First-principles data

Ti$_{3}$Ir$_{2}$NiGa$_{3}$ (space group P$\bar{6}$2m) by vdW-DF-cx (remark: doubtful: it includes the strain energy of another functional's geometry) → energy of formation -0.75 eV/atom
ordered Mg$_{2.5}$Zn$_{0.5}$N$_{2}$ (space group Pmmn) by PBEsol+D3(BJ) → computed widest gap near the Fermi level 0.910 eV, computed gap between filled and empty levels 0.910 eV
Zr2TiNb3N6 (space group P3m1) by r2SCAN+SOC → density of states within about 0.4 eV of the Fermi level 0.342 states/eV per atom
Mg$_{2}$ScPd$_{3}$ (space group P4/mmm), neutral Mg-site vacancy, periodic cell with 48 atoms by DFT (PBEsol) → density of states within about 0.4 eV of the Fermi level 0.437 states/eV per atom
Mg$_{8}$PdAu$_{2}$ (space group Immm), substitutional Li impurity at the Mg site (next to 2 Au, 8 Mg and 2 Pd), on 1 of 32 sublattice sites by r2SCAN meta-GGA → lattice constant a 4.475 Å, lattice constant b 7.392 Å, lattice constant c 12.62 Å, mean distance from the doped site to its 12 nearest neighbours 2.941 Å, change in volume per atom -0.435 %
Ru$_{2}$CoNi$_{2}$Al$_{3}$ (space group R3m) by HSE06 hybrid DFT → net moment 0.47 μB/atom
CuTiGe (space group Pnma), (010) slab, film thickness 3.8 Å by DFT (PBEsol) → surface energy 1.79 J/m2
Pd$_{3}$Pt$_{2}$Ag$_{3}$ (space group Amm2) by DFT (PBEsol) → volume 15.3 Å³/atom
LaTa3O9 (space group Pnma), neutral Ta-on-La antisite, 52-atom cell, from the pure elements by optB88-vdW (remark: doubtful: it includes the strain energy of another functional's geometry) → defect formation energy 6.36 eV
LaRh$_{2}$O$_{6}$ (space group P$\bar{3}$1m) by SOGGA → energy of formation -1.52 eV/atom
Nb$_{2}$IrAl$_{3}$ (space group P6$_{3}$/mmc), (10$\bar{1}$0) slab, film thickness 4.5 Å by r2SCAN meta-GGA → computed band gap 0.00 eV
ordered Hf$_{0.5}$Ti$_{0.5}$Mn$_{2}$ (space group F$\bar{4}$3m), substitutional Mo impurity at the Ti site, on 1 of 4 sublattice sites by DFT (PBEsol) → substitution energy 0.86 eV